Simulation summary

We ran r2SCAN+D3(BJ) on a neutral vacancy on the sulfur sublattice (site 3 of 6) in HfSn4S6Se4 (P3m1) (45-atom supercell) and found that its mean outward shift of the defect site's first shell of neighbours is 0.088 Å and its largest shift of a host atom is 0.592 Å.

We ran r²SCAN on a neutral antimony antisite on the titanium site in Sc2Ti2BiSb (I4mm) (30-atom supercell) and found that its mean outward shift of the defect site's first shell of neighbours is 0.025 Å and its largest shift of a host atom is 0.206 Å.

When a neutral Sr-on-Pb antisite in SrPb2Te3 (P-3m1) (24-atom cell) is calculated with HSE, the mean outward shift of the defect site's first shell of neighbours is 0.031 Å and the largest shift of a host atom is 0.032 Å.

We ran r²SCAN on a neutral vacancy on the silicon sublattice (9-fold site) in MgScPt4Si2 (Amm2) (24-atom supercell) and found that its mean outward shift of the defect site's first shell of neighbours is -0.016 Å and its largest shift of a host atom is 0.319 Å.

We ran r²SCAN on a neutral N vacancy (site 4 of 5) in Sc3InGaN5 (R3m) (40-atom cell) and found that its mean outward shift of the defect site's first shell of neighbours is 0.062 Å and its largest shift of a host atom is 0.065 Å.

When a neutral Ag-on-Al antisite (site 2 of 3) in Sr2AuAg3Al4 (P-4m2) (30-atom cell) is calculated with r²SCAN, the mean outward shift of the defect site's first shell of neighbours is 0.097 Å and the largest shift of a host atom is 0.172 Å.

We ran r2SCAN+D3(BJ) on a neutral vacancy on the bismuth sublattice in MgBi2Te4 (R-3m) (28-atom supercell) and found that its mean outward shift of the defect site's first shell of neighbours is 0.017 Å and its largest shift of a host atom is 0.187 Å.

We ran r²SCAN on a neutral vacancy on the magnesium sublattice in MgPd5Te (P4/mmm) (28-atom supercell) and found that its mean outward shift of the defect site's first shell of neighbours is -0.029 Å and its largest shift of a host atom is 0.041 Å.